monoclinic AlB<sub>2</sub>P<sub>3</sub>O<sub>12</sub> (#5) by DFT-r2SCAN -> ε<sub>s</sub> 5
orthorhombic Ta<sub>2</sub>O<sub>3</sub>(C<sub>2</sub>O<sub>4</sub>)<sub>2</sub> (#65) by r²SCAN+D4 -> ε<sub>s</sub> 16